Simulation summary

Task: estimate the PBE0-D3(BJ) on r²SCAN+rVV10 geometries result for the reaction Si-O + HF → Si-F + H-O of one molecule with one Si-O bond in SiOCN glass (H atomic fraction 11%, model stoichiometry Si40O40N18C10H14) (at one 1.63 Å bond picked as typical, with the attacked Si bonded to 2 O, 1 N and 1 C, and the leaving O to 2 Si at an angle of 126° to the bond) (remark: not checked against measurements; the glass is a bond-switching model).
Answer: insertion energy of the intact molecule from the gas phase to a site beside the bond in the empty glass -0.70 eV

Q: What does PBEsol ΔSCF on r²SCAN+rVV10 geometries give for a surface Si atom (bonded to 3 Si, and to Zn of the adsorbate; 0.2 Å below the adsorbate-free surface's top heavy atom) beside reacted ZnMe2 (split into CH3Zn (on Si) and CH3 (on Si)) on clean (100) surface of silicon with p(2×2) ordering of buckled dimers (coverage 0.85 per nm²) (remark: its lab check passed, but had no case like this; other products may be lower)?
A: The Si 2p3/2 BE (vs. E_vac of the adsorbate-free surface, one-point calibration to experiment) is 104.06 eV and the Si 2p3/2 relative binding energy (substrate line set to zero) is -0.28 eV.

Q: What does HSE06 ΔSCF on r²SCAN+rVV10 geometries give for an O atom (bonded to S) of gaseous thionyl chloride (SOCl2) (isolated molecule)?
A: The binding energy Eb of the oxygen 1s level with respect to the vacuum level on a scale anchored to one measured peak is 539.06 eV and the O 1s CLS relative to O coordinated to 2 H in an isolated H2O molecule is -0.84 eV.

Q: What does r²SCAN+rVV10 give for the reaction Ta(NMe2)5 → Ta(NMe2)4* + NMe2* (with one of the surface's OH pulled off it and onto the Ta, so that the unit has no bond to the surface; Ta(NMe2)5 = pentakis(dimethylamido)tantalum) on amorphous HfO2 with 6.7 OH/nm² (1.19 nm² cell) (remark: this method missed its lab check on barriers; a lower, reacted state exists; one patch of a glass that a learned potential made)?
A: The activation barrier relative to the adsorbed state is 1.03 eV.